Relaxed structures from a DFT study of these cases:
- the Mn-P pair (Mn on Cu's site and P on Cu's site) in Cu (Fm-3m); 108-site supercell
- Mn on Cu's site in Cu (Fm-3m); 108-site supercell
- P on Cu's site in Cu (Fm-3m); 108-site supercell

They can include metastable forms, forms that only their symmetry keeps from distorting, and reference structures, such as a clean host or a free molecule. Many lattices were held, and may come from another functional. Learned potentials proposed many of the starting structures, and made any amorphous part.

A supercell with Mn in place of Cu and P in place of Cu (106 Cu, 1 Mn and 1 P atoms, net moment 4.5 μB), relaxed in r2SCAN:
108
Lattice="0 0 10.7158 10.7158 0 0 0 10.7158 0" pbc="T T T"
Cu 3.576 0.011 0
Cu 1.784 1.781 0
Cu 5.344 1.8 0
Cu 8.948 1.827 0
Cu 0.02 3.578 0
Cu 3.564 3.58 0
Cu 7.133 3.568 0
Cu 8.929 5.326 0
Cu 1.783 5.361 0
Cu 5.362 5.36 0
Cu 0.002 7.142 0
Cu 3.566 7.124 0
Cu 7.148 7.155 0
Cu 1.818 8.931 0
Cu 5.317 8.912 0
P 8.969 8.891 0
Mn 7.161 10.699 0
Cu 10.705 10.712 0
Cu 1.784 0.001 1.787
Cu 5.341 0.001 1.809
Cu 8.953 0.01 1.832
Cu 0.008 1.789 1.793
Cu 3.568 1.792 1.79
Cu 7.143 1.803 1.809
Cu 1.79 3.572 1.789
Cu 5.352 3.576 1.79
Cu 8.934 3.576 1.802
Cu 0.006 5.356 1.788
Cu 3.572 5.354 1.789
Cu 7.143 5.36 1.787
Cu 1.788 7.138 1.788
Cu 5.355 7.136 1.793
Cu 8.933 7.136 1.795
Cu 0.008 8.926 1.795
Cu 3.568 8.926 1.802
Cu 7.134 8.907 1.832
Cu 0.015 0.002 3.586
Cu 3.562 0.006 3.582
Cu 7.139 0.005 3.576
Cu 1.789 1.793 3.576
Cu 5.348 1.796 3.579
Cu 8.934 1.797 3.585
Cu 0.007 3.574 3.575
Cu 3.569 3.575 3.575
Cu 7.138 3.582 3.582
Cu 1.791 5.353 3.574
Cu 5.351 5.355 3.576
Cu 8.934 5.355 3.574
Cu 0.008 7.136 3.573
Cu 3.57 7.137 3.575
Cu 7.142 7.129 3.586
Cu 1.789 8.925 3.574
Cu 5.347 8.926 3.585
Cu 8.937 8.923 3.613
Cu 1.792 0.005 5.358
Cu 5.35 0.008 5.358
Cu 8.93 0.013 5.358
Cu 0.007 1.794 5.358
Cu 3.568 1.795 5.358
Cu 7.136 1.794 5.358
Cu 1.79 3.575 5.358
Cu 5.348 3.576 5.358
Cu 8.932 3.579 5.358
Cu 0.008 5.353 5.358
Cu 3.569 5.354 5.358
Cu 7.139 5.352 5.358
Cu 1.791 7.136 5.358
Cu 5.349 7.137 5.358
Cu 8.936 7.124 5.358
Cu 0.02 8.924 5.358
Cu 3.565 8.928 5.358
Cu 7.131 8.929 5.358
Cu 0.015 0.002 7.13
Cu 3.562 0.006 7.134
Cu 7.139 0.005 7.14
Cu 1.789 1.793 7.14
Cu 5.348 1.796 7.137
Cu 8.934 1.797 7.13
Cu 0.007 3.574 7.14
Cu 3.569 3.575 7.141
Cu 7.138 3.582 7.134
Cu 1.791 5.353 7.142
Cu 5.351 5.355 7.14
Cu 8.934 5.355 7.142
Cu 0.008 7.136 7.143
Cu 3.57 7.137 7.14
Cu 7.142 7.129 7.13
Cu 1.789 8.925 7.142
Cu 5.347 8.926 7.13
Cu 8.937 8.923 7.103
Cu 1.784 0.001 8.929
Cu 5.341 0.001 8.907
Cu 8.953 0.01 8.884
Cu 0.008 1.789 8.923
Cu 3.568 1.792 8.925
Cu 7.143 1.803 8.907
Cu 1.79 3.572 8.927
Cu 5.352 3.576 8.925
Cu 8.934 3.576 8.914
Cu 0.006 5.356 8.927
Cu 3.572 5.354 8.927
Cu 7.143 5.36 8.929
Cu 1.788 7.138 8.927
Cu 5.355 7.136 8.923
Cu 8.933 7.136 8.92
Cu 0.008 8.926 8.92
Cu 3.568 8.926 8.914
Cu 7.134 8.907 8.884

A supercell with Mn in place of Cu and P in place of Cu (106 Cu, 1 Mn and 1 P atoms, net moment 4.7 μB), relaxed in r2SCAN:
108
Lattice="0 0 10.7158 10.7158 0 0 0 10.7158 0" pbc="T T T"
P 3.575 0 0
Mn 7.169 0 0
Cu 10.684 0 0
Cu 1.787 1.789 0
Cu 5.333 1.811 0
Cu 8.953 1.821 0
Cu 0.011 3.582 0
Cu 3.563 3.611 0
Cu 7.144 3.569 0
Cu 1.774 5.358 0
Cu 5.37 5.358 0
Cu 8.93 5.358 0
Cu 0.011 7.134 0
Cu 3.563 7.105 0
Cu 7.144 7.147 0
Cu 1.787 8.927 0
Cu 5.333 8.905 0
Cu 8.953 8.895 0
Cu 1.787 0 1.789
Cu 5.333 0 1.811
Cu 8.953 0 1.821
Cu 0.01 1.792 1.792
Cu 3.565 1.797 1.797
Cu 7.14 1.81 1.81
Cu 1.784 3.576 1.792
Cu 5.355 3.58 1.794
Cu 8.935 3.58 1.793
Cu -0.001 5.358 1.792
Cu 3.569 5.358 1.803
Cu 7.149 5.358 1.789
Cu 1.784 7.14 1.792
Cu 5.355 7.136 1.794
Cu 8.935 7.136 1.793
Cu 0.01 8.923 1.792
Cu 3.565 8.919 1.797
Cu 7.14 8.906 1.81
Cu 0.011 0 3.582
Cu 3.563 0 3.611
Cu 7.144 0 3.569
Cu 1.784 1.792 3.576
Cu 5.355 1.794 3.58
Cu 8.935 1.793 3.58
Cu 3.57 3.577 3.577
Cu 7.149 3.584 3.584
Cu 10.715 3.577 3.577
Cu 1.781 5.358 3.578
Cu 5.361 5.358 3.579
Cu 8.934 5.358 3.578
Cu 3.57 7.138 3.577
Cu 7.149 7.132 3.584
Cu 10.715 7.139 3.577
Cu 1.784 8.923 3.576
Cu 5.355 8.922 3.58
Cu 8.935 8.923 3.58
Cu 1.774 0 5.358
Cu 5.37 0 5.358
Cu 8.93 0 5.358
Cu -0.001 1.792 5.358
Cu 3.569 1.803 5.358
Cu 7.149 1.789 5.358
Cu 1.781 3.578 5.358
Cu 5.361 3.579 5.358
Cu 8.934 3.578 5.358
Cu 3.571 5.358 5.358
Cu 7.151 5.358 5.358
Cu 10.712 5.358 5.358
Cu 1.781 7.138 5.358
Cu 5.361 7.137 5.358
Cu 8.934 7.138 5.358
Cu -0.001 8.924 5.358
Cu 3.569 8.913 5.358
Cu 7.149 8.927 5.358
Cu 0.011 0 7.134
Cu 3.563 0 7.105
Cu 7.144 0 7.147
Cu 1.784 1.792 7.14
Cu 5.355 1.794 7.136
Cu 8.935 1.793 7.136
Cu 3.57 3.577 7.138
Cu 7.149 3.584 7.132
Cu 10.715 3.577 7.139
Cu 1.781 5.358 7.138
Cu 5.361 5.358 7.137
Cu 8.934 5.358 7.138
Cu 3.57 7.138 7.138
Cu 7.149 7.132 7.132
Cu 10.715 7.139 7.139
Cu 1.784 8.923 7.14
Cu 5.355 8.922 7.136
Cu 8.935 8.923 7.136
Cu 1.787 0 8.927
Cu 5.333 0 8.905
Cu 8.953 0 8.895
Cu 0.01 1.792 8.923
Cu 3.565 1.797 8.919
Cu 7.14 1.81 8.906
Cu 1.784 3.576 8.923
Cu 5.355 3.58 8.922
Cu 8.935 3.58 8.923
Cu -0.001 5.358 8.924
Cu 3.569 5.358 8.913
Cu 7.149 5.358 8.927
Cu 1.784 7.14 8.923
Cu 5.355 7.136 8.922
Cu 8.935 7.136 8.923
Cu 0.01 8.923 8.923
Cu 3.565 8.919 8.919
Cu 7.14 8.906 8.906

A supercell with Mn in place of Cu and P in place of Cu (106 Cu, 1 Mn and 1 P atoms, net moment 4.6 μB), relaxed in r2SCAN:
108
Lattice="0 0 10.7158 10.7158 0 0 0 10.7158 0" pbc="T T T"
Cu 1.787 1.786 0.001
Cu 5.336 1.808 0
Cu 8.951 1.808 0.032
Cu 0.012 3.584 0.001
Cu 3.563 3.585 0.002
Cu 7.142 3.571 -0.001
Cu 1.789 5.361 0.003
Cu 5.355 5.361 0.003
Cu 8.93 5.359 0.001
Cu 0.013 7.135 0.002
Cu 3.561 7.133 0.003
Cu 7.14 7.148 0.003
Cu 1.789 8.927 0.003
Cu 5.33 8.902 0.003
Cu 8.952 8.908 0
Cu -0.001 10.714 -0.001
Cu 3.576 10.712 0.003
Mn 7.135 10.707 0.006
Cu 0.02 1.79 1.792
Cu 3.566 1.791 1.791
Cu 7.13 1.809 1.81
Cu 1.791 3.579 1.788
Cu 5.35 3.582 1.791
Cu 8.934 3.592 1.792
Cu 0.007 5.363 1.788
Cu 3.569 5.361 1.789
Cu 7.14 5.362 1.786
Cu 1.789 7.141 1.789
Cu 5.349 7.137 1.791
Cu 8.935 7.138 1.791
Cu 0.01 8.922 1.791
Cu 3.565 8.921 1.791
Cu 7.14 8.902 1.811
Cu 1.79 10.712 1.786
Cu 5.33 10.712 1.811
Cu 8.953 10.702 1.81
Cu 8.935 1.791 3.547
Cu 1.788 1.79 3.575
Cu 5.353 1.791 3.58
Cu 0.007 3.579 3.572
Cu 3.57 3.579 3.572
Cu 7.141 3.585 3.583
Cu 1.79 5.362 3.571
Cu 5.351 5.361 3.572
Cu 8.934 5.36 3.575
Cu 0.007 7.141 3.572
Cu 3.568 7.14 3.572
Cu 7.14 7.134 3.58
Cu 1.789 8.923 3.572
Cu 5.349 8.921 3.576
Cu 8.935 8.925 3.58
Cu 0.013 10.713 3.583
Cu 3.562 10.712 3.58
Cu 7.141 10.713 3.57
Cu 3.569 1.789 5.346
Cu 8.933 7.141 5.346
Cu 8.931 0 5.357
Cu 0.006 1.791 5.352
Cu 7.143 1.787 5.357
Cu 1.785 3.577 5.356
Cu 5.356 3.578 5.356
Cu 8.935 3.578 5.352
Cu 0.005 5.357 5.356
Cu 3.569 5.361 5.355
Cu 7.141 5.357 5.356
Cu 1.789 7.141 5.355
Cu 5.351 7.14 5.355
Cu 0.006 8.928 5.356
Cu 3.568 8.923 5.355
Cu 7.141 8.931 5.355
Cu 1.785 10.713 5.356
Cu 5.359 10.713 5.355
Cu 0.013 0 7.134
Cu 1.816 1.79 7.141
Cu 5.324 1.791 7.137
P 8.937 1.793 7.128
Cu 0.002 3.574 7.141
Cu 3.569 3.587 7.141
Cu 7.144 3.585 7.134
Cu 1.784 5.356 7.142
Cu 5.354 5.358 7.14
Cu 8.933 5.388 7.141
Cu 0.015 7.141 7.141
Cu 3.567 7.139 7.141
Cu 7.131 7.134 7.133
Cu 1.786 8.926 7.14
Cu 5.351 8.923 7.136
Cu 8.935 8.896 7.137
Cu 3.562 10.703 7.133
Cu 7.141 10.713 7.146
Cu 8.952 0.002 8.907
Cu 0.009 1.791 8.929
Cu 3.565 1.791 8.937
Cu 7.146 1.808 8.907
Cu 1.785 3.577 8.929
Cu 5.355 3.581 8.926
Cu 8.935 3.581 8.929
Cu 0.005 5.357 8.929
Cu 3.568 5.36 8.929
Cu 7.142 5.358 8.932
Cu 1.788 7.14 8.929
Cu 5.349 7.136 8.927
Cu 8.935 7.137 8.937
Cu 0.009 8.927 8.926
Cu 3.565 8.921 8.927
Cu 7.141 8.908 8.908
Cu 1.786 10.714 8.932
Cu 5.336 10.713 8.908
